Compound & Symmetry & Case & Method & Remark & Result \\
\hline
CuLi8 & #139 & +2% biaxial strain in the (100) plane & r2SCAN+D3(BJ) & - & average DOS within approximately ±0.2 eV of the Fermi level 0.428 states/eV per atom \\
As3MoNb & #12 & - & PBEsol & - & ΔE_f -0.4 eV/atom \\
chromium(II) selenide (CrSe) & #194 & - & RPA@PBEsol & doubtful: it includes the strain energy of another functional's geometry & ΔE_f -0.4 eV/atom \\
BiF6Tl & #225 & -1.2% uniaxial strain along [001] & HSE06 & - & density ρ 5.130 g/cm3; average nearest-neighbour interatomic distance 2.164 Å; distance from fluorine to the closest atom in its first coordination shell 2.136 Å; longest F–neighbour distance in the first coordination sphere 2.253 Å; mean lateral strain ε_lat 0.154 % \\
TiFeAl & I4mm & - & SevenNet-l3i5 (machine-learned potential) & doubtful: it relaxed to a cell whose proportions differ from the given one's by over 8% & C44 62.77 GPa; Poisson's ratio from the Hill-averaged bulk and shear moduli 0.340; aggregate compressional wave velocity V_P 6.391 km s⁻¹; transverse acoustic velocity v_T in polycrystalline form 3.150 km s⁻¹; θ_D^el 443.9 K \\
CoF6HgMn & #102 & - & PBE+U & - & magnetic moment 0.9 Bohr magnetons per atom \\
PtNi2Si6 & I4/mmm & - & r2SCAN & - & average volume per atom 14 Å^3/atom \\
MoO6RbTe & #149 & - & r2SCAN & - & lattice parameter a 5.330 Å; c-axis lattice parameter 6.171 Å; density ρ 4.429 g/cm3; average nearest-neighbour interatomic distance 2.064 Å \\
IrMnNiTi & #131 & - & r2SCAN+rVV10 & - & average volume per atom 13 Å^3/atom \\
AlAs6Ga3In2 & #21 & -1.5% biaxial strain in the (001) plane & PBEsol & - & average volume per atom 24 Å^3/atom \\
barium hexafluorozirconate (BaZrF6) & #225 & - & TASK & - & median optical excitation energy 15.52 eV \\
Mg2N4VZr & #10 & - & SevenNet-0 (machine-learned potential) & without LO-TO splitting & maximum zone-center phonon frequency (no LO-TO splitting) 590 1/cm \\
lutetium monoselenide (LuSe) & #194 & - & PBEsol & - & ΔE_f -1.6 eV/atom \\
NiPt5 & #123 & spins alternating (001) planes & HSE06 & - & average DOS within approximately ±0.4 eV of the Fermi level 0.592 states/eV per atom; spin polarisation near the Fermi level -32.20 %; maximum spin magnetic moment on a single atom 1.306 Bohr magnetons \\
Ti4Ru & R-3m & - & PBEsol+DMFT & - & theoretical VBM–CBM gap 0.0 eV \\
NaBaP & F-43m & - & BLYP & - & lowest zone-centre optic mode frequency (negative when imaginary) 135.0 1/cm \\
Co2Ga2Ir2MnZn & #99 & - & r2SCAN & - & average volume per atom 13 Å^3/atom \\
AsSeSm & #129 & -3.6% biaxial strain in the (001) plane, other dimensions held & PBEsol & - & average nearest-neighbour interatomic distance 2.770 Å; distance from samarium to the closest atom in its first coordination shell 2.806 Å; longest Sm–neighbour distance in the first coordination sphere 3.069 Å \\
TlMnOSe & P4/nmm & - & HSE06 & - & magnetic moment 1.0 Bohr magnetons per atom \\
Nb2WSi3C6 & P3m1 & - & r2SCAN & - & reflectance at 589 nm 33.10 %; RI at 589 nm 2.606; imaginary part of the refractive index at 589 nm 1.605; RI at 193 nm 2.503; imaginary part of the refractive index at 193 nm 1.876 \\
Fe3Rh2PtNi2 & Cm & - & r2SCAN & - & density ρ 11.10 g/cm3; average nearest-neighbour interatomic distance 2.553 Å; lattice parameter a 17.20 Å; unit-cell parameter b 2.706 Å; c-axis lattice parameter 4.417 Å; β (conventional cell) 93.36 degrees \\
B6CNa & #38 & +3% biaxial strain in the (001) plane, other dimensions held & PBEsol & - & theoretical VBM–CBM gap 1.4 eV \\
Rb2PdH6 & Fm-3m & -0.5% biaxial strain in the (001) plane & LDA+SOC & - & average volume per atom 16 Å^3/atom \\
CrF6V & #148 & on the lattice of CrMoF6 & PBEsol & doubtful: the gap is so narrow that the bands may be crossed or inverted & theoretical VBM–CBM gap 0.1 eV \\